First-principles data

wurtzite CdSe, at 1 GPa by revPBE => hole mass (harmonic mean over directions) 0.211 m_e [experiment: CdSe (P63mc) at ambient pressure: hole mass 0.6 m_e]
rock-salt LiCl (Fm-3m) by DFT-r2SCAN (remark: doubtful) => hole mass (harmonic mean over directions) 1.144 m_e
defect chalcopyrite HgAl2S4 by DFT-PBEsol (remark: doubtful) => hole mass (harmonic mean over directions) 0.510 m_e
GaAlP2 (P-4m2) by AM05 => hole mass (harmonic mean over directions) 0.270 m_e
hexagonal MgZnSe2 (P63mc) by DFT-PBEsol => hole mass (harmonic mean over directions) 0.328 m_e, shear modulus (Hill average) 19.91 GPa, Young's modulus (Hill average) 53.33 GPa, elastic constant C11 83.87 GPa, elastic constant C12 43.43 GPa
tetragonal BeZnS2 (P-4m2) by SCAN => hole mass (harmonic mean over directions) 0.454 m_e, shear modulus (Hill average) 49.85 GPa, Young's modulus (Hill average) 126.2 GPa, elastic constant C11 164.2 GPa, elastic constant C12 34.06 GPa
matlockite-type SrFCl (P4/nmm) by PBE+D3 => hole mass (harmonic mean over directions) 1.489 m_e
cubic BAs (F-43m), +3% biaxial strain in the (001) plane, other dimensions held by LDA (VWN) => hole mass (harmonic mean over directions) 0.218 m_e
cubic B4Sb3P (P-43m) by PBEsol+D3(BJ) => hole mass (harmonic mean over directions) 0.351 m_e
rock-salt ZnO (Fm-3m), at 6 GPa by DFT (LDA) => hole mass (harmonic mean over directions) 0.724 m_e [experiment: ZnO (P63mc) at ambient pressure: hole mass 0.59 m_e (overall value)]
NaTaN2 (R-3m) by SCAN => hole mass (harmonic mean over directions) 0.360 m_e
TiNiGe half-Heusler, at 12 GPa by AM05 => hole mass (harmonic mean over directions) 0.879 m_e